Computed values

| compound | symmetry | theory | bulk modulus K [GPa] |
|---|---|---|---|
| ScCuGe | P6₃mc | r2SCAN | 112 |
| RhBe3 | P63/mmc | r2SCAN | 169 |
| RbNb₃O₂N₄ | Immm | r2SCAN+rVV10 | 80 |
| Tb₂Ti₂O₅S₂ | I4/mmm | PBE | 133 |